DFT results

Q: What does r²SCAN give for Sn2RuMg8 in No. 71?
A: The states at the Fermi level per eV per atom of its element (Ru 4d) is 0.40, the states at the Fermi level per eV per atom of its element (Sn 5s) is 0.022 and the states at the Fermi level per eV per atom of its element (Sn 5p) is 0.44.

Q: What does r²SCAN give for GaPd2Ba in No. 194?
A: The states at the Fermi level per eV per atom of its element (Ba 5d) is 0.48, the states at the Fermi level per eV per atom of its element (Pd 4d) is 0.20, the states at the Fermi level per eV per atom of its element (Ga 4s) is 0.060 and the states at the Fermi level per eV per atom of its element (Ga 4p) is 0.59.

Task: estimate the r²SCAN result for Ni5ZrB2 in No. 71.
Answer: states at the Fermi level per eV per atom of its element (Zr 4d) 0.43, states at the Fermi level per eV per atom of its element (Ni 3d) 0.41 and states at the Fermi level per eV per atom of its element (B 2p) 0.18

Q: What does r²SCAN give for Sc3RhGa12 in P4/mmm?
A: The states at the Fermi level per eV per atom of its element (Sc 3d) is 0.51, the states at the Fermi level per eV per atom of its element (Rh 4d) is 0.67, the states at the Fermi level per eV per atom of its element (Ga 4s) is 0.10 and the states at the Fermi level per eV per atom of its element (Ga 4p) is 0.21.

Task: estimate the r²SCAN result for Au3Sc5 in No. 193.
Answer: states at the Fermi level per eV per atom of its element (Sc 3d) 1.52 and states at the Fermi level per eV per atom of its element (Au 5d) 0.061

Q: What does r²SCAN give for Ru3MnNb2 in No. 194?
A: The states at the Fermi level per eV per atom of its element (Nb 4d) is 1.03, the states at the Fermi level per eV per atom of its element (Mn 3d) is 0.64 and the states at the Fermi level per eV per atom of its element (Ru 4d) is 1.01.

Task: estimate the r²SCAN result for Cu2Pd2As in No. 15.
Answer: states at the Fermi level per eV per atom of its element (Pd 4d) 0.27, states at the Fermi level per eV per atom of its element (Cu 3d) 0.12, states at the Fermi level per eV per atom of its element (As 4s) 0.059 and states at the Fermi level per eV per atom of its element (As 4p) 0.48

Q: What does r²SCAN give for Rh4Hf3Y in No. 166?
A: The states at the Fermi level per eV per atom of its element (Y 4d) is 0.35, the states at the Fermi level per eV per atom of its element (Hf 5d) is 0.42 and the states at the Fermi level per eV per atom of its element (Rh 4d) is 0.26.

Task: estimate the r²SCAN result for Ca8In2Ga in C2/m.
Answer: states at the Fermi level per eV per atom of its element (Ca 3d) 0.24, states at the Fermi level per eV per atom of its element (In 5s) 0.005, states at the Fermi level per eV per atom of its element (In 5p) 0.12, states at the Fermi level per eV per atom of its element (Ga 4s) 0.006 and states at the Fermi level per eV per atom of its element (Ga 4p) 0.14

Q: What does r²SCAN give for Au2GeP2 in No. 12?
A: The states at the Fermi level per eV per atom of its element (Au 5d) is 0.16, the states at the Fermi level per eV per atom of its element (Ge 4s) is 0.15, the states at the Fermi level per eV per atom of its element (Ge 4p) is 0.34 and the states at the Fermi level per eV per atom of its element (P 3p) is 0.22.

Q: What does r²SCAN give for Mn2NiRh5 in Pbam?
A: The states at the Fermi level per eV per atom of its element (Mn 3d) is 0.47, the states at the Fermi level per eV per atom of its element (Ni 3d) is 1.01 and the states at the Fermi level per eV per atom of its element (Rh 4d) is 0.96.

Q: What does r²SCAN give for Ca3Co3N5 in P-1?
A: The states at the Fermi level per eV per atom of its element (Ca 3d) is 0.041, the states at the Fermi level per eV per atom of its element (Co 3d) is 0.45 and the states at the Fermi level per eV per atom of its element (N 2p) is 0.13.

Task: estimate the r²SCAN result for ZrNbRu2Si2 in Pm.
Answer: states at the Fermi level per eV per atom of its element (Zr 4d) 0.46, states at the Fermi level per eV per atom of its element (Nb 4d) 1.01, states at the Fermi level per eV per atom of its element (Ru 4d) 0.63 and states at the Fermi level per eV per atom of its element (Si 3p) 0.16

Task: estimate the r²SCAN result for Mg8Zn2Al in Immm.
Answer: states at the Fermi level per eV per atom of its element (Zn 3d) 0.005 and states at the Fermi level per eV per atom of its element (Al 3p) 0.45

Task: estimate the r²SCAN result for La2Au4InSn3 in P-4m2.
Answer: states at the Fermi level per eV per atom of its element (La 5d) 0.57, states at the Fermi level per eV per atom of its element (La 4f) 0.12, states at the Fermi level per eV per atom of its element (Au 5d) 0.080, states at the Fermi level per eV per atom of its element (In 5s) 0.079, states at the Fermi level per eV per atom of its element (In 5p) 0.28 and states at the Fermi level per eV per atom of its element (Sn 5s) 0.038

Task: estimate the r²SCAN result for PtInGe in P4/nmm.
Answer: states at the Fermi level per eV per atom of its element (Pt 5d) 0.17, states at the Fermi level per eV per atom of its element (In 5s) 0.038, states at the Fermi level per eV per atom of its element (In 5p) 0.28, states at the Fermi level per eV per atom of its element (Ge 4s) 0.081 and states at the Fermi level per eV per atom of its element (Ge 4p) 0.33